DFT results

At the HISS level, rhombohedral ordered ScSe<sub>0.5</sub>S<sub>0.5</sub> [No. 166] shows a density of states within about 0.2 eV of the Fermi energy of 0.350 states/eV per atom and an avg. Fermi velocity v<sub>F</sub> of 5.000 10⁵ m/s.
At the DFT-HSE06 level, antiperovskite Mn3AgN [Pm-3m] (remark: not the ground state) shows a density of states within about 0.2 eV of the Fermi energy of 0.139 states/eV per atom, a spin polarization near the Fermi level of -36.23 % and a largest on-site spin moment of 3.707 μ_B. As measured, it has an ordered moment of 3.1 μB (for Mn).
At the LDA (VWN) level, tetragonal intermetallic CaLaIr [No. 107] (at the lattice parameters of CaLaNi) (remark: doubtful) shows a density of states within about 0.2 eV of the Fermi energy of 0.674 states/eV per atom and an avg. Fermi velocity v<sub>F</sub> of 2.341 10⁵ m/s.
At the HISS level, Z-phase TaCrN [No. 129] ((100) biaxial strain, ε = -0.5%) shows a density of states within about 0.2 eV of the Fermi energy of 0.261 states/eV per atom, an E(ε) − E(0) of 1.118 meV atom⁻¹ and an average in-plane normal stress (+ tensile, − compressive) of -3.412 GPa.
At the vdW-DF-cx level, rhombohedral palladium platinum bromide (PdPtBr<sub>6</sub>) [No. 148] (at the lattice parameters of NiPtBr<sub>6</sub>) (remark: doubtful: a missing or small moment may come from starting with too little spin, or none) shows a density of states within about 0.2 eV of the Fermi energy of 0.790 states/eV per atom.
At the HSE12s level, cubic intermetallic TiNiCuAl [No. 216] (biaxially strained by +1% in the (001) plane, cell otherwise fixed) shows a density of states within about 0.2 eV of the Fermi energy of 0.353 states/eV per atom, an avg. Fermi velocity v<sub>F</sub> of 4.486 10⁵ m/s, an E(ε) − E(0) of 2.689 meV atom⁻¹ and an average in-plane normal stress (+ tensile, − compressive) of 3.255 GPa.
According to rev-vdW-DF2, Ti2MoNbRu4 [P4/mmm] has a density of states within about 0.2 eV of the Fermi energy of 1.103 states/eV per atom.
According to DFT-PBEsol, MoAu5 [Cmmm] (remark: not the ground state; doubtful: two programs disagree under PBEsol) has a density of states within about 0.2 eV of the Fermi energy of 0.813 states/eV per atom.